{"formula": "Cu1 Ir1 Ni4 Ta1 Te2(100) surface", "sg": "C2/m, monoclinic", "xc": "r2SCAN", "adsorption energy of whole H2O in r2SCAN [eV]": -0.41}
{"formula": "V3Ru2Au2", "sg": "I4/mmm", "case": "(001) surface", "xc": "r2SCAN", "adsorption energy of whole H2O in r2SCAN [eV]": -0.22}
{"formula": "Ta2RhAu", "sg": "P4/nmm", "case": "(001) surface", "xc": "r2SCAN", "adsorption energy of whole H2O in r2SCAN [eV]": -0.26}
{"formula": "Ta₃GaC₂ (tantalum gallium carbide)", "sg": "P6₃/mmc, hexagonal", "case": "(10-10) facet", "xc": "r2SCAN", "adsorption energy of whole H2O in r2SCAN [eV]": -0.81}
{"formula": "Ir2Au2Be3", "sg": "I4/mmm", "case": "(001) surface", "xc": "r2SCAN", "adsorption energy of whole H2O in r2SCAN [eV]": -0.31}
{"formula": "Ba1 N2 Si1(010) surface", "sg": "Cmce, orthorhombic", "xc": "r2SCAN", "adsorption energy of whole H2O in r2SCAN [eV]": -0.87}
{"formula": "Cu₃Ga₄Se₈ (copper gallium selenide)", "sg": "P1, triclinic", "case": "(110) facet", "xc": "r2SCAN", "adsorption energy of whole H2O in r2SCAN [eV]": -0.94}
{"formula": "Ti₂GaSnC (titanium gallium tin carbide)", "sg": "R3m, rhombohedral", "case": "(0001) facet", "xc": "r2SCAN", "adsorption energy of whole H2O in r2SCAN [eV]": -0.46}